DFT results

When the O atom (of those within 4 Å) whose 1s level changes most at an O vacancy (charge +2) in amorphous In-Zn-O with In:Zn = 1:2 is calculated with r2SCAN with a full core hole (remark: such values missed their lab check; a learned potential made the glass; some sites aren't minima in HSE06; some sites include a lasting rearrangement of the glass), the average O K-edge XAS onset for the 10 atoms with 1 In and 3 Zn nearest neighbors (σ_abs = 0.25 Mb, 1 eV broadening, calibrated against the measured peak of ZnO) is 531.64 eV, the mean O K-edge absorption onset over the 5 sites bonded to 4 Zn (cross-section threshold 0.25 Mb, 1 eV broadening, calibrated to the measured ZnO peak) is 531.78 eV, the site-averaged O K-edge XANES centroid (31 sites, range 528–548 eV, broadening 1 eV, aligned to the experimental ZnO peak) is 538.37 eV, the lowest of 31 site-resolved oxygen K-edge absorption centroids (taken from 528 to 548 eV, spectra broadened by 1 eV and calibrated to the experimental ZnO peak) is 537.67 eV, the highest O K-edge XAS centroid among 31 sites (528–548 eV window, 1 eV broadening, aligned to the experimental peak of ZnO) is 538.89 eV and the 1σ scatter in the centre of gravity of the oxygen K-edge absorption among 31 sites is 0.23 eV.

When the reaction I* + H* → HI(g) (recombinative desorption) at the two atoms of one dimer (Si-I and Si-H) on Si(001) 2x1 (rest of the surface covered with Cl) (cell area 2.36 nm²) is calculated with transition-state theory on r2SCAN+rVV10 (remark: this method missed its lab check on barriers; the products lie above the transition state; the saddle may be that of another motion), the base-10 logarithm of the rate constant in s⁻¹ for crossing the activation barrier at 400 °C is -4.4, the base-10 logarithm of the rate constant in s⁻¹ for crossing the activation barrier at 600 °C is -0.2, the base-10 logarithm of the rate constant in s⁻¹ for crossing the activation barrier at 800 °C is 2.5 and the base-10 logarithm of the rate constant in s⁻¹ for crossing the activation barrier at 1000 °C is 4.3.

We ran HSE06 hybrid DFT on Na(i) in AlInP2 (space group P-4m2) (remark: a lower state may be missing; this method missed its lab check) and found that its most positive stable charge is 1 e and its lowest stable net charge is 0.00 e.

We ran RPBE on rescaled r2SCAN geometries on a free-standing (001) nanofilm (thickness 3.08 nm) of Pt2Si (space group I4/mmm) (21-atomic-layer slab with two Si-terminated surfaces) (remark: this method missed its lab check on elements' work functions) and found that its work function is 4.76 eV.

We ran r2SCAN ΔSCF on an O atom (of a hydroxyl; neighbours Zn at 1.94 Å (which has 4 O), In at 2.02 Å (4 O); H at 1.025 Å; 1.02 Å from the defect) at an O vacancy holding two H (charge +2; as one H on metal and a hydroxyl; the missing O was bonded to 2 In and 2 Zn; nearest metals Zn at 1.9 Å, Zn at 1.9 Å, In at 2.6 Å, In at 2.9 Å and Zn at 3.3 Å) in amorphous In-Zn-O with In:Zn = 1:5 (remark: a learned potential made the glass; without the cell's charged background, about 0.2 eV higher per unit of positive charge) and found that its ΔE_B(O 1s) with respect to the pristine-film O average is 0.83 eV.

We ran r2SCAN meta-GGA on an In atom (bonded to 5 O; 3.99 Å from the defect) at two interstitial H from a split H2 (charge 0; as one H on metal and a hydroxyl; the metals nearest to either H are Zn at 1.7 Å, In at 2.1 Å, In at 2.6 Å, In at 2.8 Å and In at 2.9 Å) in amorphous In-Zn-O with In:Zn = 2:1 (remark: not checked against measurements; a learned potential made the glass; with the core hole its sign may differ) and found that its initial-state contribution to the In 1s binding energy shift from the average over In atoms in the defect-free film is -0.08 eV and its initial-state indium 1s core-electron binding energy minus that of the same atom without the defect is 0.05 eV.

We ran r2SCAN molecular dynamics on the recoil ejection of Ga from the surface of bare In0.5Ga0.5As(110) slab (Ga recoil of 11.49 eV, one trajectory, polar 50° from the outward normal, azimuth random among open directions, Ga 0.84 Å below the topmost atom with 3 bonds to surface As atoms, 1.46 nm² cell, 0 K) and found that its peak magnitude of the restoring force acting on the Ga recoil is 1.57 eV/Å, its upward shift of the gallium atom where the force is largest is 0.69 Å, its ejection angle from the surface normal as the Ga clears the surface is 67 deg, its tangential kinetic energy of the gallium atom as it breaks free of the surface is 4.85 eV, its instantaneous kinetic energy of the substrate atoms as the Ga breaks clear is 0.30 eV and its maximum substrate atom displacement at the moment of Ga escape is 0.70 Å.

We ran r2SCAN+rVV10 on the etch step SF4(g) → F (on 3 Mo) + SF3 (near the surface, with no covalent bond to it) (SF4 breaking its S-F bond) on monolayer MoS2, with one top S in 16 missing (1.40 nm² cell) and found that its transition-state shift in the cell's outward dipole moment, referenced to the surface before the step is 0.39 e Å.